Calculated properties

compound  space group  system  functional  remark  result
ZrHfO4  Pc  nearest-neighbor Al_Zr–Ti_Hf pair, polar orthorhombic phase, alternating Hf/Zr (001) layers, charge state -1  DFT-r2SCAN  such values missed their lab check  initial-state O 1s core-level binding energy shift relative to the pristine crystal for an atom 4.0 Å from the defect center -0.09 eV
monoclinic HfO2  P21/c  nearest-neighbor Sc_Hf–V_O pair, charge state +1, at the O site coordinated by 3 Hf at 2.04–2.14 Å  DFT-r2SCAN  such values missed their lab check  initial-state O 1s core-level binding energy shift relative to the pristine crystal for an atom 4.5 Å from the defect center 0.44 eV; initial-state O 1s core-level binding energy shift relative to the pristine crystal for an atom 5.2 Å from the defect center 0.64 eV
monoclinic ZrO2  P21/c  La on Zr's site next to Y on Zr's site, charge 0  DFT-r2SCAN  such values missed their lab check  initial-state O 1s core-level binding energy shift relative to the pristine crystal for an atom 1.4 Å from the defect center 3.14 eV; initial-state O 1s core-level binding energy shift relative to the pristine crystal for an atom 2.0 Å from the defect center -0.05 eV; initial-state O 1s core-level binding energy shift relative to the pristine crystal for an atom 2.2 Å from the defect center -0.12 eV; initial-state O 1s core-level binding-energy shift relative to the perfect crystal (single atom 2.7 Å from the defect center, lower value of the 2 inequivalent sites at that distance) -0.16 eV; initial-state ΔEB(O 1s) w.r.t. perfect crystal (one atom at r = 2.7 Å from defect center, higher-valued of 2 site types at this r) 3.06 eV; oxygen 1s initial-state chemical shift in binding energy, referenced to the perfect lattice and averaged over the 2 atoms in the lower-valued of 2 distinct sets lying 3.2 Å from the centre of the defect -0.30 eV